Relaxed structures from a DFT study of the gas-phase protolysis Nb(CH3)3Cl2 + N2H4 → Nb(NH2NH)(CH3)3Cl + HCl

They can include metastable forms and fragments. Learned potentials proposed many of the starting structures.

A free molecule (3 C, 1 Cl, 12 H, 2 N and 1 Nb atoms, singlet), relaxed in ωB97X-D3(BJ):
19
pbc="F F F"
Nb 0.249 -0.282 0.127
C 0.708 -1.465 -1.626
H 1.805 -1.457 -1.752
H 0.42 -2.507 -1.402
H 0.232 -1.152 -2.567
C -1.353 -0.962 1.4
H -2.356 -0.624 1.089
H -1.161 -0.609 2.429
H -1.344 -2.065 1.417
C 1.609 1.311 0.645
H 1.559 1.473 1.737
H 2.635 0.989 0.401
H 1.408 2.267 0.133
Cl 1.693 -1.794 1.249
N -0.82 0.674 -1.197
H -1.227 0.904 -2.093
N -1.149 1.469 -0.092
H -0.796 2.419 -0.116
H -2.113 1.41 0.218

The reactants' complex (3 C, 2 Cl, 13 H, 2 N and 1 Nb atoms, singlet), relaxed in ωB97X-D3(BJ):
21
pbc="F F F"
Nb 0.081 -0.068 0.002
C -0.038 -0.009 -2.159
H -1.071 0.13 -2.509
H 0.345 -0.98 -2.519
H 0.582 0.797 -2.579
C 2.185 -0.285 -0.491
H 2.524 0.674 -0.922
H 2.348 -1.082 -1.231
H 2.79 -0.505 0.401
C 0.945 1.271 1.47
H 1.602 0.654 2.108
H 0.174 1.75 2.09
H 1.547 2.06 0.995
Cl -1.327 1.936 -0.32
Cl 0.311 -2.334 0.738
N -1.733 -0.382 1.389
H -1.776 -1.132 2.069
H -2.273 0.434 1.65
N -2.089 -0.842 0.075
H -2.318 -1.828 0.075
H -2.81 -0.258 -0.333

The reactants' complex (3 C, 2 Cl, 13 H, 2 N and 1 Nb atoms, singlet), relaxed in ωB97X-D3(BJ):
21
pbc="F F F"
Nb 0.158 -0.468 0.167
C -1.134 -1.023 1.81
H -0.62 -0.661 2.72
H -1.221 -2.119 1.872
H -2.143 -0.593 1.752
C 0.864 -1.556 -1.564
H 0.375 -1.264 -2.503
H 0.727 -2.638 -1.416
H 1.948 -1.345 -1.619
C 1.485 1.209 0.688
H 1.585 1.206 1.786
H 2.48 0.97 0.278
H 1.231 2.237 0.377
Cl -2.01 -1.115 -1.013
Cl 1.752 -1.741 1.31
N -0.409 1.183 -1.269
H 0.169 1.979 -1.505
H -1.041 0.898 -2.011
N -1.133 1.377 -0.046
H -0.943 2.277 0.375
H -2.12 1.187 -0.187
